{"formula": "Ca2HgAs2", "sg": "Cmc21", "xc": "r²SCAN+rVV10", "density [g/cm³]": 5.75, "energy above competing phases [meV/atom]": 0, "cohesive energy [eV/atom]": 3.29}